{"formula": "O-vacancy–F complex near the interface of SiO2 on Si0.25Ge0.75(001) at its own relaxed lattice constant", "case": "within non-crystalline SiO2, 0.0 Å from interface no. 1", "xc": "r2SCAN", "remark": "one site in one model; not checked against measurements", "F binding energy (positive if bound) relative to interstitial F 8.6 Å into Si0.25Ge0.75, Fermi level at the Si0.25Ge0.75 VBM [eV]": 1.41}